{"compound": "CuClI", "space_group": "P-1", "system": "(100) surface, 12.1 Å film", "method": "HISS", "work function [eV]": 6.8}
{"compound": "BaInP", "space_group": "P4/nmm", "system": "(1 0 0) face, 11.3 Å film", "method": "r2SCAN+SOC", "work function [eV]": 3.3}
{"compound": "UPtIn", "space_group": "P6̄2m", "system": "(101̄0) face, 6.3 Å film", "method": "DFT (LDA)", "work function [eV]": 3.4}
{"compound": "Pt₄ZnAl₃", "space_group": "I4/mmm", "system": "(1 0 0) face, 8.0 Å film", "method": "r2SCAN+SOC", "work function [eV]": 4.8}
{"compound": "Ag₃Te", "space_group": "P6₃/mmc", "system": "(112̄0) face, 9.2 Å film", "method": "AM05", "work function [eV]": 4.6}
{"compound": "V₂Pt₃S₃Se₇", "system": "neutral selenium vacancy defect (Va_Se) (site 6 of 7) in a sheet, 30-atom cell", "method": "DFT-r2SCAN", "remark": "doubtful", "work function [eV]": 5.5}
{"compound": "Nb₅Pd₄As₄", "system": "(110)-oriented slab, about 7 Å thick, with Au for the outermost Pd", "method": "DFT (LDA)", "work function [eV]": 5.0}
{"compound": "PdZn₃", "space_group": "Pm3̄m", "system": "(1 1 1) face, 8.8 Å film", "method": "OFR2", "work function [eV]": 4.6}
{"compound": "Cu7Zn2", "system": "(10-10) film, about 12 Å thick, with Ag for the outermost Cu", "method": "DFT-HSE06", "remark": "doubtful", "work function [eV]": 4.5}
{"compound": "SrPd₂InSi", "space_group": "P4/nmm", "system": "(1 0 0) face, 6.5 Å film", "method": "DFT-PBEsol", "work function [eV]": 3.7}
{"compound": "IrAg2CuAl4", "space_group": "P3m1", "system": "(11-20) surface, 8.4 Å film", "method": "DFT (LDA)", "remark": "doubtful: the cells may differ in a second way, such as a distortion that only some of them made, so their differences needn't come from the stated change", "work function [eV]": 4.5}
{"compound": "Tc₂P₃", "system": "(100)-oriented slab, about 10 Å thick, with Sb for the outermost P", "method": "optB86b-vdW", "work function [eV]": 4.7}
{"compound": "Co2PtTe6", "space_group": "P-31m", "system": "(11-20) surface, 13.4 Å film", "method": "BEEF-vdW", "work function [eV]": 5.2}
{"compound": "La₃GeS₂", "space_group": "Immm", "system": "(0 0 1) face, 6.3 Å film", "method": "DFT-HSE06", "work function [eV]": 2.1}
{"compound": "Hf₃ZrSeTe₇", "system": "hafnium-site bismuth (Bi_Hf) (site 1 of 3) in a sheet, 1 in 12", "method": "BEEF-vdW", "remark": "doubtful", "work function [eV]": 5.2}
{"compound": "Pd₂NiF₈", "space_group": "C2/m", "system": "(1 0 0) face, 8.9 Å film", "method": "DFT-PBEsol", "remark": "not the ground state; doubtful", "work function [eV]": 6.9}
{"compound": "VSn", "space_group": "I4/mmm", "system": "(0 0 1) face, 7.4 Å film", "method": "BLYP", "work function [eV]": 3.9}
{"compound": "MgCu2", "space_group": "P63/mmc", "system": "(10-10) surface, 12.8 Å film", "method": "DFT-r2SCAN", "work function [eV]": 3.8}
{"compound": "Pt3Au", "space_group": "Pmmm", "system": "(110) surface, 9.1 Å film", "method": "DFT-PBEsol", "work function [eV]": 5.7}
{"compound": "NbNiCuAl", "space_group": "F4̄3m", "system": "(1 1 0) face, 8.5 Å film", "method": "r2SCAN+rVV10", "work function [eV]": 4.7}
{"compound": "TaMoS2Te2", "space_group": "Pm", "system": "sheet, 2 layers", "method": "r2SCAN+rVV10", "remark": "doubtful", "work function [eV]": 5.2}
{"compound": "InSe", "system": "(001)-oriented slab, about 9 Å thick, with Pb for the outermost In", "method": "rMS-RPBEl", "work function [eV]": 3.1}
{"compound": "WNiSi", "system": "(001)-oriented slab, about 10 Å thick (on the ordered crystal's own axes), with Ti for the outermost W", "method": "DFT-r2SCAN", "work function [eV]": 4.1}
{"compound": "HfZrCSi", "space_group": "P4/mmm", "system": "(1 1 0) face, 12.5 Å film", "method": "DFT-r2SCAN", "work function [eV]": 4.6}